Computed values

Within PBEsol, IrMn7 [Fm-3m, No. 225] (under uniaxial strain of -0.5% in the [001] direction) (remark: doubtful) is found to have a spin polarization near EF of 6.56 %.